DFT results

According to PET-OMAD-S+D3(BJ) (machine-learned potential), a (110)-oriented surface of roquesite (copper indium sulfide) (d<sub>slab</sub> = 7.8 Å) has a surface formation energy of 0.76 J/m2. At the DFT (PBE) level, the ordered Hf<sub>0.4</sub>Ti<sub>0.6</sub>N(001) surface (Immm, #71) (d<sub>slab</sub> = 7.6 Å) (remark: doubtful: it includes the strain energy of another functional's geometry) shows a surface formation energy of 2.90 J/m2. At the DFT (PBE) level, the Hf1 Ni1 Si2(100) surface (Pmn2<sub>1</sub>, #31) (d<sub>slab</sub> = 7.7 Å) shows a surface formation energy of 1.34 J/m2. According to DFT (PBEsol), the Ag1 Al5(100) surface (C2/m, #12) (d<sub>slab</sub> = 14.1 Å) has a surface formation energy of 0.94 J/m2.